| compound | space group | system | functional | result | expt. |
|---|---|---|---|---|---|
| L12 MnNi3 | Pm-3m | +2% uniaxial strain along [001] | HSE06 | electronic density of states near the Fermi level (within about 0.2 eV) 0.318 states/eV per atom; spin polarization ratio near the Fermi energy -23.76 %; largest local magnetic moment (spin contribution) 3.952 μB; strain-induced change in total energy 1.184 meV/atom; stress along the uniaxial loading direction (positive for tension) 2.063 GPa | unstrained MnNi3 (Pm-3m): ordered moment = 3.18 μB (for Mn, ordered alloy, average Mn moment) |
| ScAcTeO6 | P312 | -1% uniaxial strain parallel to [0001] | HSE06 | frequency of the lowest Γ-point optical mode (negative values denote imaginary frequencies) 97.43 cm^-1 | - |